Calculated properties

## Hf2PtSi2 (Immm)
DFT-LDA results
volume per atom: 15.9 A^3/atom

## Zr5Ta intermetallic (P-62m)
OFR2 results
volume per atom: 22.0 A^3/atom

## ordered In0.2Al0.8P (R3m), ε_biax = +1% in the (0001) plane
HSE06 hybrid DFT results
theoretical energy band gap: 1.90 eV

## Sc3InS6 (scandium indium sulfide) (R3)
MACE-MPA-0 (machine-learned potential) results
volume per atom: 21.6 A^3/atom

## Ir4CuPd5 intermetallic (P2/m)
r2SCAN meta-GGA results
density of states within about 0.4 eV of the Fermi energy: 1.042 states/eV per atom
ω_max(Γ) of the simulation cell: 244.2 cm^-1
alloy formation enthalpy from the R-3m parent compounds Ir2Pd3 and Ir2Cu3: -18.42 meV per atom

## K2SrSnTe4 (I-42m), +0.75% uniaxial strain along [100]
DFT (PBEsol) results
softest optical mode frequency at q = 0 (negative if unstable): 47.50 cm^-1

## ZrTiAl6 (P-6m2)
DFT (PBEsol) results
bulk elastic modulus: 107 GPa

## Y4As3N (Pm-3m)
HSE12 results
volume per atom: 22.3 A^3/atom

## Zn2HgSe3 (zinc mercury selenide) (I212121)
DFT-LDA results
density of states within about 0.4 eV of the Fermi energy: 0.064 states/eV per atom

## Ba3PtAu2Sb3 (barium platinum gold antimonide) (R32)
HSE03 results
density of states within about 0.2 eV of the Fermi energy: 0.187 states/eV per atom

## Ni3InSn2 (P6/mmm), -1.5% biaxial strain in the (0001) plane
WC results
density of states within about 0.2 eV of the Fermi energy: 0.386 states/eV per atom

## CaMo2O4 (calcium molybdenum oxide) (I41/amd)
WC results
remark: doubtful: it includes the strain energy of another functional's geometry
formation energy per atom: -2.09 eV atom⁻¹

## Hg6S2TeSe3 (P1)
HSE06 hybrid DFT results
formation energy per atom: -0.27 eV atom⁻¹

## Cu2SnSiAs4 (I-42m)
DFT-LDA results
formation energy per atom: 0.02 eV atom⁻¹

## MoS3 (molybdenum sulfide) (Imma)
DFT (PBEsol) results
density of states within about 0.2 eV of the Fermi energy: 0.677 states/eV per atom

## MoCu3 intermetallic (Fm-3m)
DFT (PBEsol) results
mass density: 9.579 g/cm^3
mean nearest-neighbour (NN) spacing: 2.527 Å
cell length a: 5.835 Å
average distance from the Cu site to its 12 nearest neighbors: 2.657 Å

## ordered In0.5Ga1.5NAs (R3m)
PET-OMat-S (machine-learned potential) results
volume per atom: 18.4 A^3/atom

## CaZn3W4O16 (calcium zinc tungsten oxide) (P2)
CAM-B3LYP results
theoretical direct band gap: 7.821 eV

## TlBiTe2 (thallium bismuth telluride) (R3m)
DFT-LDA results
volume per atom: 33.6 A^3/atom

## NiPt2Cu intermetallic (Pmmm)
DFT (PBEsol) results
mass density: 16.29 g/cm^3
mean nearest-neighbour (NN) spacing: 2.610 Å
cell length a: 2.715 Å
b: 3.553 Å
unit-cell parameter c: 5.416 Å
average distance from the Ni site to its 12 nearest neighbors: 2.642 Å

## B2 IrAl (Pm-3m), -2.25% strain applied along the [001] axis
HSE06 hybrid DFT results
softest optical mode frequency at q = 0 (negative if unstable): 298.8 cm^-1

## ScAl2 (P6/mmm)
RPA@r2SCAN results
formation energy per atom: -0.48 eV atom⁻¹
experiment: ScAl2 (Fd-3m): formation enthalpy = -141.6 kJ/mol (reaction calorimetry)

## AuSn2Sb (gold tin antimonide) (R-3m), ε_biax = +2% in the (0001) plane
SCAN+rVV10 results
volume per atom: 25.3 A^3/atom

## ordered Hf0.5Ti0.5SnC2 (P3m1)
DFT (PBEsol) results
remark: doubtful
mean clamped-ion dielectric constant: 12.24
polarization-averaged long-wavelength refractive index: 3.498